Formula & Case & Functional & Remark & Result \\
\hline
clean tungsten (110) surface & reaction MoF6 → MoF5* + F* at a full inhibitor layer of ethanol (bound by EtOH → C2H5O* + ½ H2; 6.7 per nm²), 1.48 nm² cell & r2SCAN+rVV10 & not checked against measurements; from a constrained structure, not a true saddle; the top may be a constrained point on the way into the layer & transition-state energy (relative to the separated reactants) -1.25 eV; shift of the transition-state energy by the inhibitor (inhibited less uninhibited surface, each at its best site) 2.00 eV \\
clean TiN(100) surface & tricarbonyl(trimethylenemethane)ruthenium adsorbed on a full inhibitor layer of iodoethane (bound by EtI → C2H5* + I*; 1.7 per nm²), less one molecule per cell,, 1.78 nm² cell & transition-state theory on optB88-vdW//r2SCAN+rVV10 & not checked against measurements; a better pose may have been missed; its electronic state is in doubt; with estimated vibrations & Arrhenius activation energy of molecular desorption (250 °C) 1.16 eV; log10 of the rate constant of molecular desorption in s⁻¹ (150 °C) 5.6; log10 of the rate constant of molecular desorption in s⁻¹ (250 °C) 8.2; log10 of the rate constant of molecular desorption in s⁻¹ (350 °C) 10.0 \\
amorphous HfO2 with 6.7 OH per nm² & reaction O-H* + HfCl4 → O-HfCl3* + HCl at a full inhibitor layer of 1,2,4-triazole (bound by triazole + OH* → C2H2N3* + H2O; 4.2 per nm²), 1.19 nm² cell & optB88-vdW//r2SCAN+rVV10 & not checked against measurements; from a constrained structure, not a true saddle; one patch of a glass that a learned potential made & transition-state energy (relative to the separated reactants) 1.11 eV; activation barrier (from the adsorbed state) 2.55 eV; shift of the transition-state energy by the inhibitor (inhibited less uninhibited surface, each at its best site) 2.60 eV \\
clean copper (111) surface & reaction Ru(acac)2(CO)2 → C12H13O6Ru* + H* (by C-H scission; Ru(acac)2(CO)2 = bis(acetylacetonato)dicarbonylruthenium), 1.48 nm² cell & optB88-vdW//r2SCAN+rVV10 & r2SCAN+rVV10 missed its lab check on barriers; the adsorbed molecule has a nearly broken bond & activation barrier (from the adsorbed state) 1.71 eV \\